| Compound | Symmetry | System | Method | Remark | Result | observed |
|---|---|---|---|---|---|---|
| bcc Fe | Im-3m | (001) surface, 8.4 Å film | GGA-PBEsol | - | E_surf 3.05 J/m2 | Fe (δ, Im-3m): mean surface energy = 2.08 J/m² (polycrystal) |
| In2AsSb(11-20) slab | P3m1, no. 156 | 4.5 Å film | SevenNet-l3i5 (machine-learned potential) | - | E_surf 0.28 J/m2 | - |
| GeSi2N4 | Pm, no. 6 | Va_Ge⁰ (site 2 of 2), 28-atom cell, from the pure elements | PBE+D3 | doubtful: it includes the strain energy of another functional's geometry | formation energy E_f 8.87 eV | - |
| Mo3TaS6Se2 | P3m1, no. 156 | Se_S⁰ (site 1 of 6), 36-atom cell, from the pure elements | PBE+D3(BJ) | - | formation energy E_f 0.48 eV | - |